{"compound": "(101) surface of α-cristobalite SiO2 with 4.9 Q³ silanols/nm²", "system": "band of the Si-O stretch of OH bonded to Si (mixed with the motion of the slab's own bonds; the lower in wavenumber of 2 such; one mode per cell) at the reacting site after the step O-SiMe3* + ZrCl4 → O-ZrCl3* + SiMe3Cl (earlier: SiMe3(NMe2) binds at O-H and loses NMe2 as HNMe2), cell area 1.6 nm²", "method": "PBEsol", "remark": "the product may have lower forms", "mean length of the stretching bonds [Å]": 1.642}
{"compound": "a-InGaZnO4 surface at a coverage of 6.9 OH/nm²", "system": "band of the O-H stretch of OH bonded to Ga (one mode per cell) at the reacting site after the step O-AlCl2* + H2O → O-AlCl(OH)* + HCl (earlier: AlCl3 monomer binds at O-H and loses Cl as HCl), cell area 1.2 nm²", "method": "r2SCAN+rVV10", "remark": "one small patch, and a learned potential made the glass; the product may have lower forms", "mean length of the stretching bonds [Å]": 0.962}
{"compound": "NH2/NH-terminated β-Si3N4(0001) (6.0 NH2 nm⁻², 6.0 NH nm⁻²)", "system": "band of the C-C stretch of C bonded to three C and Ru (mixed with the antisymmetric deformation of CH3 bonded to C; one mode per cell) at the reacting site after the step Ru(dmbd)(CO)3 → Ru(dmbd)(CO)2* + CO (dmbd = 2,3-dimethylbutadiene), cell area 1.5 nm²", "method": "rev-vdW-DF2", "remark": "the product may have lower forms", "mean length of the stretching bonds [Å]": 1.424}
{"compound": "bare (110)-oriented Mo", "system": "band of the symmetric Si-C stretch of CH3 bonded to Mo and Si (one mode per cell) at the reacting site before the step F* + SiMe3* → SiMe3F (earlier: SiMe3F dissociates at its bond to F), cell area 1.1 nm²", "method": "rev-vdW-DF2", "mean length of the stretching bonds [Å]": 1.929}